A (10$\bar{1}$0)-oriented film of PbSnS$_2$ (roughly 8 Å in thickness, corresponding to a {211} face of the cubic parent) was studied in PBEsol, where its valence band maximum below the vacuum level equals 4.43 eV. A neutral V$_{\mathrm{Sb}}$ center (site 2 of 6) in In$_5$AlSb$_6$ [#156] (pure-element reservoirs, 36-atom supercell) was studied in N12 (remark: doubtful: it includes the strain energy of another functional's geometry), where its formation energy E$_f$ equals 2.30 eV. Within HSE06, Nb$_2$VMo [#216] is found to have a density of states within about 0.2 eV of the Fermi energy of 0.975 states/eV per atom and an avg. Fermi velocity v$_F$ of 5.790 10⁵ m/s. The (100) surface of Rh4Zn3Sb [I4/mmm] (8.6 Å film) was studied in r2SCAN, where its workfunction equals 4.66 eV. ZrTaW$_4$ [#186] was studied in HSE06, where its K$_0$ equals 253 GPa. Within r2SCAN, an Al$_{\mathrm{Co}}$ center in beta-CoGa (1 out of 16) (remark: doubtful) is found to have an energy of substitution of 0.34 eV. Within PBEsol, As substituting for Ge (site 1 of 3) in SiGe [P-6m2] (1 in 24) (remark: doubtful: the moment doesn't fit the electron count, so bands are partly filled on this k-mesh) is found to have a M$_{tot}$ per cell of 0.679 Bohr magnetons and a largest atomic spin magnetic moment of 0.020 Bohr magnetons. the Cd$_3$Hg$_2$Te$_5$ (100) surface [#44] (d$_{slab}$ = 6.9 Å) was studied in r2SCAN+D3(BJ), where its conduction band minimum below the vacuum level equals 3.84 eV.